DFT results

1. N₂Zr₃ (01-12) surface in R-3c: r²SCAN (remark: on (01−12), with the saddle 0.78 eV below the gas) E_a(H₂O(g) dissociative adsorption, r2SCAN) 0.00 eV
2. HfNTi₃ (10-1) surface in C2/m: r²SCAN (remark: on (10−1), with the saddle 1.12 eV below the gas) E_a(H₂O(g) dissociative adsorption, r2SCAN) 0.00 eV
3. Nb₂RuTa₂ (110) surface in I4/mmm: r²SCAN (remark: on (110), with the saddle 0.68 eV below the gas) E_a(H₂O(g) dissociative adsorption, r2SCAN) 0.00 eV
4. Li7Hg2 in P-3m1, (10-12) surface: r²SCAN (remark: on (10−12), with the saddle 0.42 eV below the gas) E_a(H₂O(g) dissociative adsorption, r2SCAN) 0.00 eV